Within r²SCAN, CaAgAuIn in F-43m, no. 216 is found to have a permittivity at 633 nm (ε1) of -20 and a permittivity at 633 nm (ε2) of 8.8.

Within r²SCAN, Au4AlSn in C2/m, no. 12 is found to have a permittivity at 633 nm (ε1) of -16 and a permittivity at 633 nm (ε2) of 20.